Simulation summary

We ran DFT-r2SCAN on an O atom (bonded to 3 In; 3.38 Å from the defect) at interstitial H (charge +1; as a hydroxyl; nearest metals In at 2.7 Å, In at 2.8 Å, Zn at 2.9 Å, In at 3.2 Å and In at 3.6 Å) in low-density a-InGaZnO<sub>4</sub> (ρ = 4.75 g/cm³) (remark: such values missed their lab check; a learned potential made the glass; includes a lasting rearrangement of the glass; the sign means little, as η is near 1) and found that its nuclear quadrupole coupling constant C_Q of ¹⁷O is -3.88 MHz and its η<sub>Q</sub> is 0.97.